| Crystal | Case | Functional | Remark | Fermi level position above the Si0.75Ge0.25 VBM where the stable charge state changes between +1 and 0 [eV] |
|---|---|---|---|---|
| a Si vacancy with added 3 H near the interface of SiO2 on Si0.75Ge0.25(001) strained to Si | 3.5 Å into the Si0.75Ge0.25 from interface 1 | TASK | one site in one model; one charge is only metastable; the same calculation in HSE06 missed its lab check | -0.49 |